| Compound | System | Method | Remark | Result |
|---|---|---|---|---|
| [Ge(C$_{6}$H$_{4}$O$_{2}$)(OH)$_{4}$]²⁻(aq) + C$_{6}$H$_{6}$O$_{2}$(aq) ⇌ [Ge(C$_{6}$H$_{4}$O$_{2}$)$_{2}$(OH)$_{2}$]²⁻(aq) + 2 H$_{2}$O | ligand, in any protonation state: catecholate | ωB97M-V/C-PCM//B3LYP-D4 with no outer waters | not checked against measurements, and ωB97M-V/SMD's mean absolute error on binding constants is 9.3 log units | log K at 25 °C 12.6 |
| [Ge(OH)$_{6}$]²⁻(aq) + C$_{3}$H$_{6}$O$_{3}$(aq) ⇌ [Ge(C$_{3}$H$_{4}$O$_{3}$)(OH)$_{4}$]²⁻(aq) + 2 H$_{2}$O | ligand, in any protonation state: L-lactate | ωB97M-V/SMD//B3LYP-D4 with no outer waters | not checked against measurements, and ωB97M-V/SMD's mean absolute error on binding constants is 9.3 log units | log K at 25 °C 14.7; Δ$_{r}$G⦵(25 °C) -84.1 kJ mol⁻¹ |
| the aqueous equilibrium [NbO(C2H3O2)(OH)2(H2O)2] + C2H4O2 ⇌ [NbO(C2H3O2)(C2H4O2)(OH)2(H2O)] + H2O | ligand, in any protonation state: acetate | PBE0-D3(BJ)/SMD//B3LYP-D4 with 12 explicit outer waters | not checked against measurements, and ωB97M-V/SMD's mean absolute error on binding constants is 2.5 log units | log K at 25 °C -2.0 |
| the aqueous equilibrium [TiO(OH)4]²⁻ + C6H5NO2 ⇌ [TiO(C6H4NO2)(OH)3]²⁻ + H2O | ligand, in any protonation state: picolinate | ωB97M-V/SMD//B3LYP-D4 with 12 explicit outer waters | not checked against measurements, and ωB97M-V/SMD's mean absolute error on binding constants is 2.5 log units | log K at 25 °C 6.4; Δ$_{r}$G⦵(25 °C) -36.8 kJ mol⁻¹ |
| [Si(C$_{2}$O$_{4}$)$_{2}$(OH)$_{2}$]²⁻(aq) + C$_{2}$H$_{2}$O$_{4}$(aq) ⇌ [Si(C$_{2}$O$_{4}$)$_{3}$]²⁻(aq) + 2 H$_{2}$O | ligand, in any protonation state: oxalate | LC-ωPBE-D3(BJ)/SMD//B3LYP-D4 with no outer waters | not checked against measurements, and ωB97M-V/SMD's mean absolute error on binding constants is 9.3 log units | log K at 25 °C 11.1 |
| the aqueous equilibrium [NbO(C6H5O2)(OH)2(H2O)] + C6H6O2 ⇌ [Nb(C6H4O2)(C6H5O2)(OH)2(H2O)] + H2O | ligand, in any protonation state: catecholate | r2SCAN-D4/SMD//B3LYP-D4 with 12 explicit outer waters | not checked against measurements, and ωB97M-V/SMD's mean absolute error on binding constants is 2.5 log units | log K at 25 °C 2.7 |
| ligand substitution [Zr(C$_{2}$H$_{3}$O$_{2}$)(OH)(H$_{2}$O)$_{5}$]²⁺ + C$_{2}$H$_{4}$O$_{2}$ ⇄ [Zr(C$_{2}$H$_{3}$O$_{2}$)$_{2}$(H$_{2}$O)$_{4}$]²⁺ + 2 H$_{2}$O in aqueous medium | ligand, in any protonation state: acetate | r2SCAN-D4/SMD//B3LYP-D4 with no outer waters | not checked against measurements, and ωB97M-V/SMD's mean absolute error on binding constants is 9.3 log units | log K at 25 °C 1.9 |
| conversion of [VO(OH)$_{3}$] to [VO(C$_{4}$H$_{4}$O$_{6}$)(OH)(H$_{2}$O)$_{2}$] by uptake of one C$_{4}$H$_{6}$O$_{6}$ molecule in water | ligand, in any protonation state: L-tartrate | ωB97M-V/SMD//B3LYP-D4 with 12 explicit outer waters plus a DLPNO-CCSD(T) correction found without them | not checked against measurements, and ωB97M-V/SMD's mean absolute error on binding constants is 2.5 log units; a large T1 diagnostic | log K at 25 °C 5.6 |